hexagonal Ba2Mn2As2O (P63/mmc, #194) / r2SCAN+rVV10 / density 5.49 g/cm³ / energy above competing phases 64 meV/atom / cohesive energy 4.39 eV/atom
BaTiF6 (R-3m) / r2SCAN+U+rVV10 / volume 14.1 Å³ per atom
rhombohedral ZnInAsS (R3m, #160) / Boltzmann equation in r2SCAN / share of the lattice thermal conductivity that is tunnelling between modes at 300 K by the Boltzmann equation in r2SCAN 1.38 % / ratio of the best direction's lattice thermal conductivity to the worst's at 300 K by the Boltzmann equation in r2SCAN 1.06 / lattice thermal conductivity in its worst direction at 300 K by the Boltzmann equation in r2SCAN 7.17 W/(m K) / mean width of the phonons, as a share of their frequency, at 300 K by the Boltzmann equation in r2SCAN 3.66 % / mean lattice thermal conductivity at 300 K by the Boltzmann equation in r2SCAN 7.32 W/(m K)
orthorhombic Nd2PdGe3 (Pmm2, #25) / r2SCAN, with independent particles / film's extinction coefficient k at 248 nm 2.32 / film's refractive index n at 248 nm 1.90
tetragonal AgCuHgGeS4 (I-4, #82) / r2SCAN+rVV10 / formation energy -0.34 eV per atom
trigonal praseodymium oxyselenide (Pr2O2Se) (P-3m1, #164) / G0W0@r2SCAN (remark: 4f levels left out) / computed least direct gap by G0W0, before the exciton 4.21 eV
Cd2SeS (P3m1) / phonons at Γ and the response to a field (r2SCAN) / static permittivity, as AMSET was given it 9.4 / polar phonon's effective energy 30 meV
Ir4Cu (R-3m) / r2SCAN / computed band gap 0.00 eV